SevenNet-0 (machine-learned potential) run on Ca3ZnSe4 (space group No. 221) finished: compression modulus = 52 GPa
PET-MAD-S 1.6 (machine-learned potential) run on Cu3BrI2 (space group No. 9) finished: compression modulus = 48 GPa
SevenNet-l3i5 (machine-learned potential) run on PtCu2Al (space group No. 65) finished: compression modulus = 152 GPa
vdW-DF-C09 run on CdCl2-type MnCl2, fixed CdCl2 cell finished: compression modulus = 15 GPa; vs observed: unstrained MnCl2 (R-3m): bulk modulus = 17.8 GPa
MACE-MPA-0 (machine-learned potential) run on LiGa3 (space group Pm-3m) finished: compression modulus = 42 GPa
PBE run on hexagonal diamond Si (space group P63/mmc) finished: compression modulus = 89 GPa; vs observed: Si (Fd-3m): bulk modulus = 97.9 GPa (298 K, adiabatic, Voigt-Reuss-Hill average)
GFN1-xTB (tight binding) run on PbSi5C6 (space group No. 156) finished: compression modulus = 184 GPa
SevenNet-0 (machine-learned potential) run on Zn2GeSiN4 (space group Pc) finished: compression modulus = 177 GPa
SevenNet-l3i5 (machine-learned potential) run on HfZrTi2N4 (space group Pmmm) finished: compression modulus = 258 GPa
PET-MAD-S 1.6 (machine-learned potential) run on HfRu2N3 (space group No. 164) finished: compression modulus = 287 GPa
PBEsol run on bcc W finished: compression modulus = 326 GPa; vs observed: bulk modulus = 299 GPa (single crystal, from elastic constants)
MACE-MPA-0 (machine-learned potential) run on GaSb (space group P63mc), on the lattice of InSb finished: compression modulus = 13 GPa; vs observed: unstrained GaSb (zincblende, F-43m): bulk modulus = 57 GPa